First-principles data

Formula	Space group	Case	Functional	Remark	Result
Pb4HfZrSn2O12	Amm2	-1% biaxial strain in the (100) plane	PBEsol	-	directionally averaged hole effective mass (harmonic mean) 0.652 m0; elastic strain energy 2.538 meV per atom; average in-plane stress (tensile positive) -2.972 GPa
InBiSb4Se6Te3	-	two-dimensional crystal, isotropic in-plane strain of +2.4%	PBEsol	doubtful	E_vac − E_CBM 4.91 eV